Simulation summary

## gaseous AlH(OH), name: hydrido(hydroxo)aluminium
ωB97M-V//ωB97X-D3(BJ) results
Al 3p share of the extra electron's orbital in the relaxed anion: 44 %
Al 3s share of the extra electron's orbital in the relaxed anion: 35 %
H 1s share of the extra electron's orbital in the relaxed anion: 15 %
share of the extra electron's orbital in the relaxed anion that lies outside the free atoms' occupied shells: 4 %
root-mean-square radius of the extra electron's orbital in the relaxed anion: 2.0 Å

## gas-phase dissociation EtCOOH → CH3CH2CO2 + H, parent molecule: propionic acid
PBE0-D3(BJ)//ωB97X-D3(BJ) results
remark: not checked against measurements
bond dissociation energy at 0 K: 4.44 eV

## the reaction Ti(N(CH3)2)2Cl* → Ti(N(CH3)2)Cl* + N(CH3)2* on Al-terminated Al3Ti(110)
harmonic transition-state theory on RPBE//rev-vdW-DF2 results
remark: the program warned about an electronic state
log10 of the backward rate constant in s⁻¹ (300 °C, per site at unit coverages): 5.6

## near-interface oxygen vacancy in a-Al₂O₃/a-InGaZnO₄, 6.6 Å into the amorphous InGaZnO4 from interface 2, total charge +2, reaction: H in the O vacancy + H on a nearby anion → the vacancy + H2
HISS results
remark: one path at one site in one model; not checked against measurements
reverse barrier: 0.96 eV

## neutral hydrolysis of the Si–O bond in the Ti silicate model cluster Si(OH)₃-OTi(OH)₃ in water, 3 additional explicit water molecules, pure water, associative mechanism
ωB97M-V/C-PCM//B3LYP-D4 results
remark: this method missed its lab check; in ωB97M-V/SMD it lies below a neighboring minimum, so is no barrier from that side; includes the metal's uptake of water; the metal may hold too few waters; forms with a further bridge, which can be much lower, were left out
Gibbs energy of the first transition state relative to the separated reactants (Si-O forms and H transfer, 25 °C): 57.2 kJ/mol
Gibbs energy of the second transition state relative to the separated reactants (Si-O breaks, 25 °C): 68.8 kJ/mol

## reaction Ru(cyclo[C(CH(CH2)(CH3))CHCHC(CH3)CHCH])* → Ru* + cyclo[C(CH(CH2)(CH3))CHCHC(CH3)CHCH]* on Ru(10-15)
rev-vdW-DF2 results
remark: this method missed its lab check; the barrier may be far too high, as the path may not begin at the reactant's lowest pose
activation barrier from the adsorbed reactant: 0.94 eV

## oxygen vacancy in amorphous In–Ga–Zn–O (In:Ga:Zn = 3:1:2)
HISS + transition-state theory with r2SCAN prefactors results
remark: a learned potential made the glass; not checked against measurements
standard deviation over samples of the activation energy of the defect's diffusivity (charge +2, 100 to 400 °C): 0.30 eV

## amorphous Ga₂O₃ (a-Ga₂O₃), Ga atom (bonded to 5 O; 3.46 Å from the defect) at interstitial H (charge -1; as H on metal; nearest metals Ga at 1.5 Å, Ga at 1.9 Å, Ga at 2.9 Å, Ga at 3.2 Å and Ga at 3.3 Å)
HSE06 on r2SCAN geometries results
remark: such values missed their lab check; a learned potential made the glass; usually not the lowest form at this charge
quadrupole coupling C_Q of ⁷¹Ga: -20.9 MHz